Computed values

## amorphous InGaZnO4 of low density (5.24 g/cm³), O atom (bonded to 1 In, 1 Ga and 1 Zn at 1.84 to 2.05 Å), defect-free, quenched sample 7
LAK on r2SCAN geometries results
remark: such values missed their lab check; a learned potential made the glass
¹⁷O quadrupole coupling constant (C_Q): 4.47 MHz